Simulation summary

Q: What does r²SCAN+rVV10 give for a surface Al atom (bonded to 5 O, and to S of the adsorbate; 2.0 Å below the adsorbate-free surface's top heavy atom) beside intact adsorbed HexSH on amorphous Al2O3 with 7.2 OH per nm² (coverage 0.45 per nm²) (remark: one small patch, and a learned potential made the glass; the surface is metastable, as it has a lower form)?
A: The shortest bond length Al-O is 1.83 Å, the longest bond length Al-O is 2.05 Å and the bond length Al-S (to the adsorbate) is 2.57 Å.

Task: estimate the DFT (PBEsol) result for hydrogen at the Σ27 (115)[1-10] symmetric tilt grain boundary in fcc Cu (solute coverage of 1.0 nm⁻²) (remark: the same calculation in r2SCAN missed its lab check; may depend on the cell's size).
Answer: segregation energy from its most stable site in bulk Cu (negative if bound) (most stable site) -0.13 eV

Q: What does DFT (r2SCAN) give for a Ru_Ga center in CuAu-I ordered InGaAs2 [#115] (In and Ga in alternate (001) planes (the real alloy is mostly random), charge +1, atom: In with 4 As at 2.62 to 2.67 Å, 4.2 Å from the defect)?
A: The Bader charge of In (ground state) is 0.70 e and the change in the Bader charge of In (from the perfect crystal) is -0.01 e.

Q: What does r²SCAN+rVV10 give for aniline adsorbed on α-cristobalite SiO2(101) with 4.9 NH2 per nm² (molecularly adsorbed at 0.61 per nm²) (remark: the surface is metastable, as it has a lower form)?
A: The deformation energy of the surface is 0.07 eV, the deformation energy of the adsorbate is 0.02 eV, the interaction energy of the deformed adsorbate and surface is -0.83 eV and the nonlocal dispersion term of the adsorption energy is -0.30 eV.

Q: What does r²SCAN-D4//ωB97X-D3(BJ) give for the gas-phase dissociation BMe2Ph → BMePh + CH3 (remark: not checked against measurements)?
A: The bond dissociation energy at 0 K is 4.07 eV.

Q: What does HISS give for interstitial H in amorphous In2O3 (in cells of 150 atoms) (S4 (150-atom structural model)) (remark: a learned potential made the glass; not checked against measurements)?
A: The transition level below conduction band (+1/-1, between each charge's most stable site, counting only the hydride at -1) is -1.23 eV and the transition level below conduction band (+1/-1, between each charge's most stable site) is -0.61 eV.

Q: What does r²SCAN ΔSCF on HSE06 geometries give for a Zn atom (bonded to 4 O at 1.93 to 2.12 Å; 1.9 Å from the defect's centre; 2.1 Å into the amorphous InGaZnO4 from the interface) at N on O's site with added H (charge +5; spin moment 1 μB; 0.9 Å into the amorphous InGaZnO4 from the interface) in a stack of amorphous InGaZnO4 capped with amorphous SiO2 (model no. 2) (remark: atoms' shifts narrowly missed their lab check; one small model of the interface; the mean of any spin-split line; includes a wider rearrangement of the stack; an unsure alignment; atoms move off their sites)?
A: The core-level Zn 2p binding-energy shift (relative to the same atom without the defect) is 1.49 eV.

Q: What does HISS give for P substituting for the Ge atom at a dangling-bond site (three Ge back bonds) near the HfO2/Ge(001) interface (d = 0.6 Å into Ge, interface 2: lower Ge(001)/HfO2) (remark: one site in one model; shallow levels aren't counted; includes a wider rearrangement of the stack)?
A: The stable charge across the gap of Ge is 0.00 e.

Task: estimate the harmonic transition-state theory on optB88-vdW//rev-vdW-DF2 result for the reaction Mo(PhMe)2* → Mo(cyclo[C(CH2)CHCHCHCHCH])(PhMe)* + H* on Mo(110) precovered with 1.1 PhMe per nm² (periodic surface cell of 1.75 square nanometres) (remark: the same calculation in rev-vdW-DF2 missed its lab check on clean surfaces' barriers; the barrier may be far too high, as the path may not begin at the reactant's lowest pose; may be too fast, as any rise to the separated fragments isn't counted).
Answer: log10 of the forward rate constant in s⁻¹ (200 °C) 9.3, log10 of the forward rate constant in s⁻¹ (300 °C) 10.0 and log10 of the forward rate constant in s⁻¹ (400 °C) 10.5

Task: estimate the hybrid DFT (HSE06) result for interstitial hydrogen in amorphous indium magnesium oxide (In:Mg = 5:1) (145-atom supercell, sample 3, EF at the CBM, referenced to ½H2) (remark: a learned potential made the glass; not checked against measurements; includes a lasting rearrangement of the glass).
Answer: formation energy at the most stable site (charge -1, as a hydroxyl beside two trapped electrons) 0.66 eV

Q: What does DFT (PBEsol) give for a single Co adatom on the Ru_0.75Sb_0.25 top layer of Ru(0001) (remark: the added element's arrangement is assumed)?
A: The energy change on exchange with a surface atom is -1.839 eV.

Task: estimate the r²SCAN+rVV10 result for a rearranged form of bare monoclinic ZrO2(001), after replacing 0.9 O per nm² by S (1.07 nm² cell) (remark: from a provisional projection).
Answer: mean ICOHP of the intact back bonds to O before the modification (surface Zr bonded to 1 S of the added atoms) -4.66 eV and mean ICOHP of the intact back bonds to O after the modification (surface Zr bonded to 1 S of the added atoms) -4.77 eV

Q: What does r²SCAN+rVV10 give for HfCp(NMe2)3 adsorbed on bare GaN(10-10) (molecularly adsorbed at 0.55 per nm²) (remark: partly dissociated, with a bond stretched by over 18%; at best metastable, as a reacted form is lower in r2SCAN+rVV10)?
A: The net Bader charge on the adsorbate is 0.16 e and the vacuum level shift on adsorption is -0.88 eV.

Q: What does TASK give for interstitial H near the interface of ZrO2/SiO2 on Si(001) (0.7 Å into the amorphous SiO2 from interface 1, the upper (001) face of Si against SiO2, bonded to 2 Si at charge +1, bonded to 1 Zr at charge -1) (remark: one site in one model; a metastable level in HSE06; its rebonding leaves an atom further out short of a bond; its depth differs with its charge; the same calculation in HSE06 missed its lab check)?
A: The transition level above valence band of Si (+1/0) is 0.82 eV.

Task: estimate the rev-vdW-DF2//r²SCAN+rVV10 result for the etch reaction TiO2(s) + 4 CH3SH(g) → Ti(SCH3)4(g) + 2 H2O(g) of TiO2(s) [P42/mnm] (remark: only r2SCAN+rVV10 has a lab check's verdict).
Answer: overall reaction energy per atom removed 2.15 eV

Q: What does LAK on r²SCAN geometries give for an In atom (bonded to 6 O; 3.86 Å from the defect) at an O vacancy holding one H (charge -1; as H on metal; the missing O was bonded to 4 In; nearest metals In at 1.9 Å, In at 1.9 Å, In at 2.2 Å, In at 2.7 Å and In at 3.9 Å) in amorphous In-Ga-Zn-O (In:Ga:Zn = 4:1:1) (remark: such values missed their lab check, which had only other elements; a learned potential made the glass; it may ionize in a larger cell; metals trap two of the electrons, and in HSE06 such forms are almost never as stable as charge +1)?
A: The quadrupole coupling C_Q of ¹¹⁵In is -190 MHz.